Calculated properties

With HSE06, we obtain for the F_i–Ga_Zr center in monoclinic zirconium oxide (charge -1, spin 1/2, about C1 symmetry, nucleus: Zr with 8 O at 2.05 to 2.36 Å, 2.22 Å from the atom with the most spin) (remark: this charge is never the stable one; the isotropic part is numerically unsure by about 3 MHz; the isotropic part lacks core polarization) a ⁹¹Zr isotropic hyperfine coupling constant of 14.0 MHz.